According to DFT (LDA), Pb substituting for Al (site 1 of 2) in AlF3 (Cmcm) (1 in 6) has a total spin moment m_s of the cell of 0.978 μB and a largest atomic spin magnetic moment of 0.330 μB.

At the PET-OMat-S (machine-learned potential) level, CuAgCo (P3m1) (remark: not the ground state) shows a formation energy per atom of 0.28 eV atom⁻¹.

At the DFT (PBEsol) level, S substituting for I in CsCl-type RbI (Pm-3m) (1 in 16) shows a total spin moment m_s of the cell of 1 μB and a largest atomic spin magnetic moment of 0.794 μB.

At the hybrid DFT (HSE06) level, the (010) surface of LuScAlN3 (Imm2) (9.0 Å film) shows an electron affinity χ of 2.36 eV.